First-principles data

RPBE//rev-vdW-DF2 run on CHCHNH2(a) → CHCHNH(a) + H(a) on the Si-terminated (111) face of NiSi2 finished: E_a from the adsorbed reactant = 0.92 eV
RPBE//rev-vdW-DF2 run on *CH2CH → *CH2 + *CH on β-Mo2N(001) (Mo/N-terminated) finished: E_a from the adsorbed reactant = 0.63 eV